First-principles data

formula; case; theory; remark; result
subsurface H_i at the Si-terminated C49-TiSi2(021) surface; axes a < c < b, 1.2 H atoms/nm², most stable site up to 2.37 Å deep; rev-vdW-DF2; "this method missed its lab check on pure metals; the real surface would probably be partly covered by its own adatoms"; "E_abs(H) vs. ½ H2(g) (exothermic if < 0) 0.51 eV; energy relative to the H adatom 0.87 eV"
interstitial phosphorus beneath the stepped Ru(10-15) surface; 1.0 phosphorus atoms per nm², in the most stable of the sites lying 2.15 to 4.3 Å under the surface; RPBE on rescaled rev-vdW-DF2 geometries; "the same calculation in rev-vdW-DF2 missed its lab check on pure metals; metastable, as a structure with a displaced host atom lies over 1 eV lower"; "reaction energy ΔE for PH3(g) → absorbed P + 3/2 H2(g) (ΔE < 0 exothermic) 3.40 eV; energy relative to the P adatom 5.87 eV"
B absorbed interstitially just under the Si-terminated ZrSi2(021) surface; c < a < b axes, B loading 1.6 atoms/nm², preferred subsurface site, 2.58–5.16 Å deep; BEEF-vdW on rescaled rev-vdW-DF2 geometries; "the same calculation in rev-vdW-DF2 missed its lab check on pure metals; metastable, as a structure with a displaced host atom lies lower"; "reaction energy ΔE for BH3(g) → absorbed B + 3/2 H2(g) (ΔE < 0 exothermic) 0.90 eV; energy relative to the B adatom 1.49 eV"
subsurface interstitial B under the ferromagnetic Ni(111) surface; 2.1 B atoms/nm², most stable site up to 2.15 Å deep; r²SCAN+rVV10 on rescaled rev-vdW-DF2 geometries; the same calculation in rev-vdW-DF2 missed its lab check on pure metals; "reaction energy ΔE for BH3(g) → absorbed B + 3/2 H2(g) (ΔE < 0 exothermic) -0.73 eV; energy relative to the B adatom -0.33 eV"